Computed values

1. diamond-cubic germanium, Fe$_{\mathrm{i}}$, +1 charge state with 3 unpaired e⁻: r2SCAN + T-matrix (remark: not checked against measurements; leaves out scattering by the defect's spin or reorientation; rough, as its electronic state depends on the k-points; rough, as an atom is too loosely held to be harmonic) ν$_{res}$, lowest resonant scattering frequency of phonons, sharp or broad, from phase shifts 1.0 THz
2. amorphous In-Ga-Zn oxide (In:Ga:Zn = 3:1:1), O atom (bonded to 2 In and 2 Ga; 3.39 Å from the defect) at an O vacancy holding two H (charge +2; as one H on metal and a hydroxyl; the missing O was bonded to 4 In; nearest metals In at 2.1 Å, In at 2.5 Å, In at 2.6 Å, In at 3.1 Å and In at 3.7 Å): r2SCAN (remark: not checked against measurements; a learned potential made the glass; without the cell's charged background, about 0.2 eV higher per unit of positive charge; with the core hole its sign may differ) O 1s binding energy shift in the initial-state approximation, relative to the O mean in the pristine film 0.43 eV, initial-state chemical shift of the O 1s XPS binding energy from the same atom's defect-free value 0.02 eV
3. 2H-aluminum nitride, Ge$_{\mathrm{Al}}$–Sc$_{\mathrm{Al}}$ pair, charge -1, atom: Ge with 3 N at 1.99 Å, part of the defect: r2SCAN Ge Bader charge q (ground state) 1.00 e
4. Si vacancy with added 3 H near the interface of pseudomorphic Si0.75Ge0.25 on Si(001), at a depth of 3.4 Å in the Si$_{0.75}$Ge$_{0.25}$ from interface 1: r2SCAN (remark: one site in one model; one charge is only metastable; the same calculation in HSE06 missed its lab check) trap energy E$_{T}$ − E$_{V}$ for the +1/0 transition, with respect to the Si$_{0.75}$Ge$_{0.25}$ valence band -0.14 eV
5. amorphous indium-gallium oxide (3:1 In:Ga), O atom (bonded to 3 In at 2.09 to 2.23 Å), quenched, defect-free, sample ID 5: HSE06 on r2SCAN geometries (remark: such values missed their lab check; a learned potential made the glass) ¹⁷O NMR quadrupolar coupling parameter C_Q 1.91 MHz
6. SrZrO$_{3}$ perovskite, Sr site shared with 1 Bi and 1 K per 8 formula units, lowest-energy configuration found, zero stress, space group P1, pseudocubic axes with a ≤ b ≤ c: PBEsol on r2SCAN+rVV10 geometries (remark: not checked against measurements; functionals give different space groups) average BEC of Sr along a 2.48 e, bb component of the Born effective charge tensor averaged over Sr sites 2.51 e, mean strontium Born dynamical charge along c 2.59 e, average BEC of Bi along a 4.58 e, bb component of the Born effective charge tensor averaged over Bi sites 4.25 e, mean bismuth Born dynamical charge along c 4.14 e
7. Pt(111), with a quarter layer of O in fcc hollows (2×2), C atom (in C8H10O2Ru; bonded to 3 H and C; one of 2 alike) of the adsorbed product of the step Ru(dmbd)(CO)3 → Ru(dmbd)(CO)2* + CO* (dmbd = 2,3-dimethylbutadiene), coverage 0.94 per nm²: r2SCAN+rVV10 (remark: the program warned about the relaxation's electronic state; the product may have lower forms) minimum C–H bond length 1.09 Å, max. C-H bond distance 1.10 Å, d(C–C) 1.49 Å, vertical distance above the highest heavy atom of the adsorbate-free surface 2.5 Å
8. Co (Fm-3m), free-standing 4 nm thick (111) film, 20 atomic layers, 300 K, current along [1-21]: PBEsol (remark: not checked against measurements; a lower magnetic state may have been missed) ballistic conductance per unit width for a Fermi level shift of -0.2 eV 61.0 G₀/nm, ballistic conductance per unit width for a Fermi level shift of -0.1 eV 63.2 G₀/nm, ballistic conductance per unit width for a Fermi level shift of +0.1 eV 70.4 G₀/nm, ballistic conductance per unit width for a Fermi level shift of +0.2 eV 72.3 G₀/nm
9. 5-layer stack of InSe in AbbA CaaC BccB CaaC AbbA stacking, atomic planes listed from the bottom, A/B/C for anions and a/b/c for cations: HSE06 on r2SCAN+rVV10 geometries (remark: not checked against measurements) E$_{CBM}$(Γ) − E$_{vac}$ (top side) -4.444 eV, CBM weight on layer 1 from the bottom 14 %, CBM weight on layer 2 from the bottom 23 %, CBM weight on layer 3 from the bottom 26 %, CBM weight on layer 4 from the bottom 23 %, CBM weight on layer 5 from the bottom 14 %
10. solid C4HF10Sb (SMILES FC(F)(F)[C](F)(F)[SbH][C](F)(F)C(F)(F)F), molecular solid with P21/c symmetry, 4-formula-unit primitive cell, idealized ordered version of a disordered crystal: r2SCAN-D4//rev-vdW-DF2 (remark: the same calculation in rev-vdW-DF2 missed its lab check on differences between like compounds; melting and decomposition are ignored) log10 vapour pressure (Pa) at -100 °C -1.5, log10 vapour pressure (Pa) at -50 °C 2.4, log10 vapour pressure (Pa) at 0 °C 4.8, log10 vapour pressure (Pa) at 25 °C 5.7, T$_{subl}$ at p$_{sat}$ = 1 Torr 219 K
11. non-crystalline In–Ga–Zn oxide with [In]:[Ga]:[Zn] = 1:4:1, O atom (bonded to 3 Ga; 3.66 Å from the defect) at interstitial H (charge +1; as a hydroxyl; nearest metals Ga at 2.4 Å, Ga at 2.4 Å, Ga at 2.8 Å, Zn at 2.9 Å and Ga at 3.0 Å): r2SCAN (remark: not checked against measurements; a learned potential made the glass; without the cell's charged background, about 0.2 eV higher per unit of positive charge; with the core hole its sign may differ) O 1s binding energy shift in the initial-state approximation, relative to the O mean in the pristine film 0.21 eV, initial-state chemical shift of the O 1s XPS binding energy from the same atom's defect-free value 0.16 eV
12. ligand redistribution GeCl$_{4}$(g) + SiF$_{4}$(g) → GeCl$_{3}$F(g) + SiClF$_{3}$(g): CCSD(T)//ωB97X-D3(BJ) (remark: not checked against measurements) reaction enthalpy ΔH$_{r}$ (298 K) 63.8 kJ mol⁻¹
13. amorphous SiBCN with 8% H (modelled as Si28B24N54C8H10), reaction Si-N + CH3OH → Si-OCH3 + H-N of one molecule with one Si-N bond, at one 1.75 Å bond picked as typical, with the attacked Si bonded to 4 N, and the leaving N to 3 Si at angles of 99° and 125° to the bond: PBE0-D3(BJ) on r2SCAN+rVV10 geometries (remark: not checked against measurements; the glass is a bond-switching model; this glass's gap and easiest reactions may be those of defects) pre-reactive complex energy relative to the separated reactants (free molecule and empty glass) -0.91 eV
14. V at the bcc Mo Σ5 (210)[001] symmetric tilt GB, areal solute density 1/0.89 nm⁻²: RPBE (remark: only its sign in r2SCAN was checked against measurements; the fracture surfaces are metastable) Rice-Wang change in cleavage work per impurity atom (negative when embrittling), impurity at its minimum-energy site on either cleaved surface -0.09 eV
15. the reaction BH3* → BH2* + H* on Ir(211) precovered with 1.6 hfac per nm², 1.82 nm² cell, hfac: hexafluoroacetylacetonate: harmonic transition-state theory on optB88-vdW//rev-vdW-DF2 (remark: the same calculation in rev-vdW-DF2 missed its lab check on clean surfaces' barriers; an adsorbed state may be short-lived; no saddle, as the path falls straight to the products; may be too fast, as any rise to the separated fragments isn't counted; a reactant or product has no intact minimum; further bonds break past the saddle) log10 k$_{b}$ (s⁻¹ per site, unit coverages) at 300 °C 11.0
16. amorphous indium-gallium oxide (2:1 In:Ga), O atom (bonded to 4 In; 3.08 Å from the defect) at an O vacancy holding one H (charge -1; as H on metal; the missing O was bonded to 2 In and 1 Ga; nearest metals Ga at 1.8 Å, In at 2.0 Å, In at 2.4 Å, In at 3.4 Å and In at 3.5 Å): LAK on r2SCAN geometries (remark: such values missed their lab check; a learned potential made the glass; it may ionize in a larger cell; metals trap two of the electrons, and in HSE06 such forms are almost never as stable as charge +1; includes a lasting rearrangement of the glass) ¹⁷O NMR quadrupolar coupling parameter C_Q 1.88 MHz